Mo2C/ZnS (110)
functional: r2SCAN with HSE06 band edges
remark: this method failed a lab check: a barrier's change between two contacts on one III–V crystal; this method failed a lab check: a barrier's change between two nitrides or other such compounds on Si or Ge
n-SBH: 1.68 eV
p-SBH: 1.68 eV

cubic LaPb3 (110)/hexagonal AlN (11-20) stack
functional: r2SCAN+rVV10 with HSE06 band edges
remark: this method failed a lab check: a barrier's change between two metals on one substrate
n-SBH: 2.53 eV
p-SBH: 3.11 eV

P-6m2 MoC(11-20) on P63mc GaN(11-20)
functional: r2SCAN+rVV10 with HSE06 band edges
remark: this method failed a lab check: a barrier's change between two metals on one substrate
n-SBH: 0.311 eV
p-SBH: 2.89 eV

film of Hf (0001) on Hf-ended SrHfO3 (101) (orthorhombic perovskite structure)
functional: r2SCAN+rVV10 with HSE06 band edges
n-SBH: 1.76 eV

cubic NiSi2 (111)/hexagonal BN (0001) stack
functional: r2SCAN+rVV10 with HSE06 band edges
remark: this method failed a lab check: a barrier's change between two metals on one substrate
n-SBH: 3.17 eV
p-SBH: 2.35 eV

cubic TiIr3 (110)/cubic AlP (110) stack
functional: r2SCAN+rVV10 with HSE06 band edges
remark: this method failed a lab check: a barrier's change between two metals on one substrate
n-SBH: 0.796 eV
p-SBH: 1.47 eV

amorphous SiO1.22N0.52/4H-SiC interface
functional: r2SCAN with hybrid band edges
remark: a learned potential made the glass; this method failed a lab check: barrier for electrons
conduction-band offset ΔEc (SiO1.22N0.52 minus 4H-SiC): 2.46 eV

cubic TaN (100)/tetragonal ZrO2 (001) stack
functional: r2SCAN+rVV10 with HSE06 band edges
remark: this method failed a lab check: a barrier's change between two metals on one substrate
n-SBH: 0.800 eV
p-SBH: 4.89 eV